Calculated properties

Within HSE, a normal Si–Si bond in the vicinity of the Si(001)-SiO2 interface (model no. 3) (1.6 Å into the Si from interface 1, total charge 0, reaction: Si-Si + H2S → Si-SH + H-Si) (remark: one path at one site in one model; an end point may not be fully relaxed; the products have a lower arrangement; not checked against measurements) is found to have a total-energy change from initial to final state of 1.06 eV. a Ge-centred dangling bond with Si₂Ge back-bonds near the SiO2/Si0.75Ge0.25(001) interface with Si0.75Ge0.25 at its own relaxed lattice constant (0.9 Å into the Si0.75Ge0.25 from interface 1, total charge 0, reaction: Ge• + HCl → Ge-Cl + H) was studied in HSE (remark: one path at one site in one model; the released atom ends up bonded, not free; an end point may not be fully relaxed; the path dips below its start; the path dips below its end; the products have a lower arrangement; not checked against measurements), where its total-energy change from initial to final state equals -0.20 eV.